- SnTe₃ (P4/nmm): LDA electronic DOS in a window of about ±0.2 eV centered on the Fermi energy 0.451 states/eV per atom
- NbRuRhAl, (110)-oriented film, about 8 Å thick, with gallium in place of the outermost aluminum: r2SCAN work function 4.38 eV
- ScCu₂Al (Fm3̄m), neutral aluminum antisite on the copper site (Al(Cu)), cell size N_atoms = 32: PBEsol electronic DOS in a window of about ±0.4 eV centered on the Fermi energy 0.325 states/eV per atom
- 8H-SiC, manganese at the silicon position (Mn(Si)) (site 2 of 4), with 3.12% manganese: WC total magnetic moment per cell 3 μ_B, largest atomic spin magnetic moment 2.827 μ_B
- CsCdZn3As3 (Pmm2), Hg substituting for Zn (site 2 of 3), 1 in 12: PBE0 theoretical widest band gap in the vicinity of the Fermi level 1.198 eV, theoretical E_LUMO − E_HOMO 1.198 eV
- Rb₂SeBr₄ (I4/mmm), sulfur at the bromine position (S(Br)), sublattice concentration 1/16: LDA (remark: doubtful: it includes the strain energy of another functional's geometry) ΔE_sub 1.68 eV
- HgZn₃STe₃ (112̄0) surface (P3m1), 10.6-Å-thick slab: HSE06 theoretical E_g^dir 1.902 eV
- Ta (Im3̄m), substitutional magnesium (Mg(Ta)), sublattice concentration 1/32: BEEF-vdW electronic DOS in a window of about ±0.4 eV centered on the Fermi energy 1.290 states/eV per atom